Within DFT-r2SCAN, a dilute Si solute in Nb5B6 (space group Cmmm) is found to have a heat of solution of Si on B's site of 0.67 eV, a heat of solution of Si on B's site at saturation of 1.10 eV and a change of volume by one atom of Si on B's site of 7.8 Å³. Silicon dissolved at low concentration in hR24-WB$_{3}$ was studied in DFT-r2SCAN, where its heat of solution of Si on B's site equals 2.76 eV, its heat of solution of Si on B's site at saturation equals 2.80 eV, its change of volume by one atom of Si on B's site equals 8.8 Å³ and its binding energy of Si on B's site with a vacancy equals 2.24 eV.